First-principles data

[r²SCAN+rVV10] YPuCl₆ in C2, No. 5: magnetic moment = 0.6 μB/atom
[r2SCAN] ScRuSi2 in Pnma: ε2^inter(3 eV) = 16, ε2^inter(5 eV) = 12
[r2SCAN] Rh₂Pt₈Sn in C2/m, No. 12: resistivity–mean free path product along the worst axis = 14.3 ×10⁻¹⁶ Ω m², current spin polarisation P = 18 %
[r2SCAN] Y₈IrIn₂ in C2/m, No. 12: ε2^inter(0.5 eV) = 50, ε2^inter(0.75 eV) = 45, ε2^inter(1 eV) = 36, ε2^inter(1.25 eV) = 28, ε2^inter(1.5 eV) = 23, ε2^inter(2 eV) = 17
[r2SCAN] YSc₂Zn₂ in Cmcm, No. 63: mean Bader charge on yttrium atoms = 1.36 e, mean Bader charge on zinc atoms = -1.60 e
[r2SCAN] Sc₆Mg₃O in R-3m, No. 166: Vzz(Mg) = 0.77 ×10²¹ V/m², electric field gradient asymmetry η at the magnesium nucleus = 0.09, magnitude of CQ(Mg) = 3.70 MHz, highest Mg NQR frequency = 1.11 MHz
[r²SCAN+rVV10] Cs₂AgBr₃ in Pnma, No. 62: E_hull = 3 meV/atom, cohesive energy = 3.05 eV per atom, calculated density = 4.46 g/cc
[r²SCAN+rVV10 shifted to the HSE06 gap] CsKPo in P4/nmm, No. 129: static refractive index n(0) = 2.08, electronic contribution to the dielectric constant = 4.31, refractive index n (λ = 589 nm) = 2.29, long-wavelength birefringence = 0.045, double refraction for 589 nm light = 0.051, absorption threshold for vertical transitions at α = 1 μm⁻¹ = 2.36 eV
[r2SCAN] Ca₂Ni₂Ge₂N in C2/m, No. 12: Vzz(Ca) = -1.53 ×10²¹ V/m², electric field gradient asymmetry η at the calcium nucleus = 0.90, magnitude of CQ(Ca) = 1.51 MHz, highest Ca NQR frequency = 0.295 MHz, Vzz(Ni) = -1.05 ×10²¹ V/m², electric field gradient asymmetry η at the nickel nucleus = 0.97
[r2SCAN] NbV₂Al₄ in I4/mmm, No. 139: plasma energy = 2.15 eV, rms band velocity at the Fermi level = 2.16 ×10⁵ m/s, λ × ρ0 = 26.9 ×10⁻¹⁶ Ω m², minimum plasma energy ħω_p = 1.99 eV, ωp,max = 2.22 eV, electrical resistivity times electron mean free path (ρ·λ) for transport along the best axis = 25.6 ×10⁻¹⁶ Ω m²
[r2SCAN] CaMgPd₄Sn₂ in R-3m, No. 166: formation energy per atom = -0.7 eV per atom
[r2SCAN] Ti3Ga2N in P4132: first-neighbor distance r(Ti–N) = 2.13 Å, smallest gallium–gallium separation d_min = 2.53 Å